Calculated properties

methylated amorphous SiO$_{2}$ as a model for SiOCH, with 2.8 Si–CH$_{3}$ nm⁻² and 1.4 OH nm⁻², reaction O-H* + Ru(chd)(CO)3 → O-Ru(CO)3(chd·H)* (Ru(chd)(CO)3 = tricarbonyl(1,3-cyclohexadiene)ruthenium), 1.45 nm² cell, gas at 10 Pa
functional: transition-state theory on optB88-vdW//r2SCAN+rVV10
remark: r2SCAN+rVV10 missed its lab check on sticking probabilities; one patch of a glass that a learned potential made; the slab may have a lower form
Arrhenius activation energy at 250 °C, relative to the adsorbed state: 1.17 eV
log10 of the surface reaction rate constant relative to the adsorbed state, k in s⁻¹, T = 250 °C: 0.5
log10 of the back-reaction rate constant in s⁻¹ at 250 °C: 3.8
base-10 logarithm of the per-site forward rate in s⁻¹ at 250 °C, assuming no reverse reaction: -6.6